Computed values

According to vdW-DF-C09, the (100) surface of BaSrHf2O6 [I-42m] (11.7 Å film) has an ionization potential of 5.62 eV.
At the HSE06@PBE level, a free-standing 2D crystal of As2Se3 [C2/m] (thickness of 2 layers) shows an electron affinity of 4.21 eV.
At the PBE level, LiMg2Ag [Fm-3m] shows a volume of 18.6 Å³/atom.
According to r2SCAN, a neutral C vacancy (V_C) (next to 4 Mo and 2 W) in WMoC [P2_12_12] (pure-element reservoirs, 24-atom supercell) has a formation energy of 0.92 eV.